| crystal | space group | system | functional | remark | result | lab value |
|---|---|---|---|---|---|---|
| B6N5P | No. 189 | - | LDA | - | calculated energy gap 0.90 eV | - |
| alpha-Cs3Sb2Cl9 | P321 | -2.25% biaxial strain in the (11-20) plane | BLYP | doubtful: the result may have an error that comes from the set-up or the analysis | average electron effective mass 0.92 m_0 | - |
| ZnSiF6 | P4/mmm | - | rev-vdW-DF2 | - | formation energy -2.62 eV per atom | - |
| PbBi2Te4 | No. 119 | at 3 GPa | optB88-vdW | - | cell volume per atom 35.0 Å³/atom | - |
| Co2Pt2PbGe | No. 187 | - | r2SCAN | - | DOS within ~0.2 eV of E_F 0.464 states/eV per atom; spin polarisation of the electronic states near the Fermi level -28.44 %; highest spin magnetic moment among all atomic sites 1.870 μB | - |
| V2MnCoSb2 | R3m | - | r2SCAN | - | modulus of rigidity (Hill average) 67.19 GPa; Young's modulus E in the Hill approximation 177.8 GPa; C11 250.9 GPa; C12 122.8 GPa; C13 127.5 GPa | - |
| wurtzite ZnSe | P63mc | +2% biaxial strain in the (0001) plane | LDA | - | calculated energy gap 0.81 eV | unstrained ZnSe (wurtzite, P63mc): band gap = 2.8 eV (0 K, direct) |
| YSc4N5 | No. 71 | - | r2SCAN | - | cell volume per atom 12.1 Å³/atom | - |